Simulation summary

formula & space group & functional & result \\
\hline
RuFeP & P4/nmm, no. 129 & r2SCAN meta-GGA & V_zz(Fe) 2.73 ×10²¹ V/m²; quadrupole asymmetry parameter for iron 0.00; V_zz(Ru) -1.57 ×10²¹ V/m²; quadrupole asymmetry parameter for ruthenium 0.00; modulus of the ruthenium nuclear quadrupole coupling e²Qq/h 17.5 MHz; highest pure quadrupole resonance frequency of ruthenium 5.24 MHz \\
SnSr2Se3F2 & Pnma, no. 62 & r2SCAN meta-GGA & V_zz(F) -0.84 ×10²¹ V/m²; quadrupole asymmetry parameter for fluorine 0.06 \\
AlZnTiSc & I-4m2, no. 119 & r2SCAN meta-GGA & V_zz(Al) -2.18 ×10²¹ V/m²; quadrupole asymmetry parameter for aluminum 0.05; modulus of the aluminum nuclear quadrupole coupling e²Qq/h 7.74 MHz; highest pure quadrupole resonance frequency of aluminum 2.32 MHz \\
RhNi6Fe3 & P2_1/m, no. 11 & r2SCAN meta-GGA & V_zz(Rh) -1.71 ×10²¹ V/m²; quadrupole asymmetry parameter for rhodium 0.39 \\
MnZnBaF7 & P2_1/c, no. 14 & r²SCAN+U & V_zz(Ba) -7.01 ×10²¹ V/m²; quadrupole asymmetry parameter for barium 0.62; modulus of the barium nuclear quadrupole coupling e²Qq/h 40.0 MHz; highest pure quadrupole resonance frequency of barium 21.2 MHz; V_zz(Zn) 4.21 ×10²¹ V/m²; quadrupole asymmetry parameter for zinc 0.48 \\
Ra2NpS4 & Pbam & r²SCAN+rVV10 & V_zz(Ra) -21.6 ×10²¹ V/m²; quadrupole asymmetry parameter for radium 0.14 \\
ZrNiBaS3 & Cmcm, no. 63 & r2SCAN meta-GGA & V_zz(Ba) -6.35 ×10²¹ V/m²; quadrupole asymmetry parameter for barium 0.79; modulus of the barium nuclear quadrupole coupling e²Qq/h 36.2 MHz; highest pure quadrupole resonance frequency of barium 19.9 MHz; V_zz(Ni) -1.71 ×10²¹ V/m²; quadrupole asymmetry parameter for nickel 0.86 \\
Pd6BP & R-3, no. 148 & r2SCAN meta-GGA & V_zz(B) 0.14 ×10²¹ V/m²; quadrupole asymmetry parameter for boron 0.00; modulus of the boron nuclear quadrupole coupling e²Qq/h 0.140 MHz; highest pure quadrupole resonance frequency of boron 0.070 MHz; V_zz(P) 2.34 ×10²¹ V/m²; quadrupole asymmetry parameter for phosphorus 0.00 \\
C16H15N5O & P-1, no. 2 & r²SCAN+rVV10 & V_zz(O) -13.6 ×10²¹ V/m²; quadrupole asymmetry parameter for oxygen 0.33; modulus of the oxygen nuclear quadrupole coupling e²Qq/h 8.44 MHz; highest pure quadrupole resonance frequency of oxygen 2.48 MHz \\
SnCaSrN & Cmcm, no. 63 & r2SCAN meta-GGA & V_zz(Sr) 8.66 ×10²¹ V/m²; quadrupole asymmetry parameter for strontium 0.32; modulus of the strontium nuclear quadrupole coupling e²Qq/h 63.9 MHz; highest pure quadrupole resonance frequency of strontium 10.6 MHz; V_zz(Ca) -4.83 ×10²¹ V/m²; quadrupole asymmetry parameter for calcium 0.37 \\
Rb5KCl6 & C2/m & r²SCAN+rVV10 & V_zz(K) -0.049 ×10²¹ V/m²; quadrupole asymmetry parameter for potassium 0.34; modulus of the potassium nuclear quadrupole coupling e²Qq/h 0.071 MHz; highest pure quadrupole resonance frequency of potassium 0.036 MHz \\
TiYCsS4 & P2_1/m, no. 11 & r²SCAN+rVV10 & V_zz(Cs) -5.92 ×10²¹ V/m²; quadrupole asymmetry parameter for cesium 0.95; modulus of the cesium nuclear quadrupole coupling e²Qq/h 0.491 MHz; highest pure quadrupole resonance frequency of cesium 0.095 MHz; V_zz(Y) 6.56 ×10²¹ V/m²; quadrupole asymmetry parameter for yttrium 0.78 \\
YCsO2 & P6_3/mmc, no. 194 & r2SCAN meta-GGA & V_zz(O) 0.088 ×10²¹ V/m²; quadrupole asymmetry parameter for oxygen 0.00; modulus of the oxygen nuclear quadrupole coupling e²Qq/h 0.054 MHz; highest pure quadrupole resonance frequency of oxygen 0.016 MHz \\
γ-iron oxyhydroxide & Cmcm, no. 63 & r²SCAN+U & V_zz(Fe) -2.76 ×10²¹ V/m²; quadrupole asymmetry parameter for iron 0.77; V_zz(H) 0.35 ×10²¹ V/m²; quadrupole asymmetry parameter for hydrogen 0.17; modulus of the hydrogen nuclear quadrupole coupling e²Qq/h 0.024 MHz; highest pure quadrupole resonance frequency of hydrogen 0.019 MHz \\
VMnTlSe3 & Cmcm, no. 63 & r2SCAN meta-GGA & V_zz(V) -4.29 ×10²¹ V/m²; quadrupole asymmetry parameter for vanadium 0.58; modulus of the vanadium nuclear quadrupole coupling e²Qq/h 5.40 MHz; highest pure quadrupole resonance frequency of vanadium 1.12 MHz \\
C18H12Lu2O14 & P-1, no. 2 & r²SCAN+rVV10 & V_zz(Lu) -8.25 ×10²¹ V/m²; quadrupole asymmetry parameter for lutetium 0.60; modulus of the lutetium nuclear quadrupole coupling e²Qq/h 696 MHz; highest pure quadrupole resonance frequency of lutetium 144 MHz \\